Calculated properties

[r²SCAN with HSE06 band edges] HfZrO4 in P21, substitutional Pb impurity at the Zr site (Pb_Zr), atomically ordered alloy (remark: spin-orbit coupling matters here, and is left out; the host's gap may be too narrow): ε(0/2-) − Ev = 2.96 eV, Ec − ε(0/2-) = 2.75 eV